r2SCAN meta-GGA predicts that triclinic MnPF in P-1 (evaluated at temperature T = 300 K) has a phononic part of the thermal conductivity of 4.7 W/m-K, an isotope-pure lattice thermal conductivity (LTC) of 4.7 W/m-K, a phonon thermal conductivity for a grain size of 100 nm of 3.3 W/m-K, a phonon thermal diffusivity D_ph of 2.0 mm²/s, a volumetric specific heat at constant volume of 2.31 MJ/(m³ K) and a heat-capacity-weighted anharmonic linewidth (% of frequency) of 3.8. r2SCAN meta-GGA predicts that Sr2CuTe2F2 in P-4m2 (at 300 K) (remark: metallic, and in good metals electrons carry most of the heat; the lattice part leaves out scattering by electrons, so may be too high) has an a-axis lattice thermal conductivity of 2.5 W/m-K, a b-axis lattice thermal conductivity of 2.5 W/m-K and a lattice thermal conductivity along the c axis of 1.9 W/m-K. r2SCAN meta-GGA gives defect chalcopyrite HgAl2S4 (evaluated at temperature T = 300 K) a phononic part of the thermal conductivity of 2.8 W/m-K, an isotope-pure lattice thermal conductivity (LTC) of 2.8 W/m-K, a phonon thermal conductivity for a grain size of 100 nm of 1.6 W/m-K, a phonon thermal diffusivity D_ph of 1.8 mm²/s, a volumetric specific heat at constant volume of 1.57 MJ/(m³ K) and a heat-capacity-weighted anharmonic linewidth (% of frequency) of 2.2. r2SCAN+U gives trigonal manganese titanium oxide Mn2TiO6 in P-31m (evaluated at temperature T = 300 K) a phononic part of the thermal conductivity of 16 W/m-K, an isotope-pure lattice thermal conductivity (LTC) of 16 W/m-K, a phonon thermal conductivity for a grain size of 100 nm of 10 W/m-K, a phonon thermal diffusivity D_ph of 5.1 mm²/s, a volumetric specific heat at constant volume of 3.09 MJ/(m³ K) and a heat-capacity-weighted anharmonic linewidth (% of frequency) of 1.2. r2SCAN meta-GGA predicts that Cu3Mo2O8(OH)2 in P-1 (at 300 K) has a phononic part of the thermal conductivity of 2.4 W/m-K, an isotope-pure lattice thermal conductivity (LTC) of 2.4 W/m-K, a phonon thermal conductivity for a grain size of 100 nm of 2.0 W/m-K, a phonon thermal diffusivity D_ph of 0.99 mm²/s, a volumetric specific heat at constant volume of 2.38 MJ/(m³ K) and a heat-capacity-weighted anharmonic linewidth (% of frequency) of 3.7. r2SCAN meta-GGA gives orthorhombic calcium zinc oxide Ca2ZnO3 in Cmc2_1 (evaluated at temperature T = 600 K) a phononic part of the thermal conductivity of 5.5 W/m-K, an isotope-pure lattice thermal conductivity (LTC) of 5.5 W/m-K, a phonon thermal conductivity for a grain size of 100 nm of 4.3 W/m-K, a phonon thermal diffusivity D_ph of 2.0 mm²/s, a volumetric specific heat at constant volume of 2.68 MJ/(m³ K) and a heat-capacity-weighted anharmonic linewidth (% of frequency) of 4.8. r2SCAN meta-GGA gives Nb2Co2GaSb in I-42d (at 300 K) an a-axis lattice thermal conductivity of 19 W/m-K, a b-axis lattice thermal conductivity of 19 W/m-K and a lattice thermal conductivity along the c axis of 18 W/m-K. r2SCAN+U predicts that rhombohedral barium nickel oxide Ba4NiO6 in R-3c (evaluated at temperature T = 300 K) has a phononic part of the thermal conductivity of 3.0 W/m-K, an isotope-pure lattice thermal conductivity (LTC) of 3.0 W/m-K, a phonon thermal conductivity for a grain size of 100 nm of 2.2 W/m-K, a phonon thermal diffusivity D_ph of 1.4 mm²/s, a volumetric specific heat at constant volume of 2.12 MJ/(m³ K) and a heat-capacity-weighted anharmonic linewidth (% of frequency) of 2.4. r2SCAN+rVV10 predicts that Ga2Te5 in I4/m (at 300 K) has an a-axis lattice thermal conductivity of 2.5 W/m-K, a b-axis lattice thermal conductivity of 2.5 W/m-K and a lattice thermal conductivity along the c axis of 4.2 W/m-K. r2SCAN meta-GGA gives tetragonal magnesium titanium nickel antimonide MgTiNi2Sb2 in I-42d (evaluated at temperature T = 600 K) an a-axis lattice thermal conductivity of 5.2 W/m-K, a b-axis lattice thermal conductivity of 5.2 W/m-K and a lattice thermal conductivity along the c axis of 5.0 W/m-K. r2SCAN meta-GGA gives SrTiN2 in P4/nmm (at 300 K) an a-axis lattice thermal conductivity of 11 W/m-K, a b-axis lattice thermal conductivity of 11 W/m-K and a lattice thermal conductivity along the c axis of 9.6 W/m-K. r2SCAN meta-GGA predicts that trigonal ordered Mg0.125Cd0.875O in P3m1 (evaluated at temperature T = 300 K) has a phononic part of the thermal conductivity of 6.3 W/m-K, an isotope-pure lattice thermal conductivity (LTC) of 6.5 W/m-K, a phonon thermal conductivity for a grain size of 100 nm of 4.3 W/m-K, a phonon thermal diffusivity D_ph of 2.8 mm²/s, a volumetric specific heat at constant volume of 2.22 MJ/(m³ K) and a heat-capacity-weighted anharmonic linewidth (% of frequency) of 1.5. r2SCAN meta-GGA predicts that beta-B2O3 in Cmc2_1 (evaluated at temperature T = 600 K) has a phononic part of the thermal conductivity of 39 W/m-K, an isotope-pure lattice thermal conductivity (LTC) of 40 W/m-K, a phonon thermal conductivity for a grain size of 100 nm of 25 W/m-K, a phonon thermal diffusivity D_ph of 9.2 mm²/s, a volumetric specific heat at constant volume of 4.27 MJ/(m³ K) and a heat-capacity-weighted anharmonic linewidth (% of frequency) of 1.0. r2SCAN meta-GGA gives orthorhombic Cd2OSe in Pnma (evaluated at temperature T = 300 K) an a-axis lattice thermal conductivity of 0.90 W/m-K, a b-axis lattice thermal conductivity of 1.8 W/m-K and a lattice thermal conductivity along the c axis of 0.92 W/m-K. r2SCAN+rVV10 gives orthorhombic TlHgAsS3 in Cmce (evaluated at temperature T = 300 K) an a-axis lattice thermal conductivity of 0.51 W/m-K, a b-axis lattice thermal conductivity of 0.62 W/m-K and a lattice thermal conductivity along the c axis of 0.33 W/m-K. r2SCAN meta-GGA predicts that rhombohedral gadolinium scandium oxide Gd3ScO6 in R-3 (evaluated at temperature T = 600 K) has a phononic part of the thermal conductivity of 4.8 W/m-K, an isotope-pure lattice thermal conductivity (LTC) of 4.8 W/m-K, a phonon thermal conductivity for a grain size of 100 nm of 3.1 W/m-K, a phonon thermal diffusivity D_ph of 1.8 mm²/s, a volumetric specific heat at constant volume of 2.67 MJ/(m³ K) and a heat-capacity-weighted anharmonic linewidth (% of frequency) of 3.8.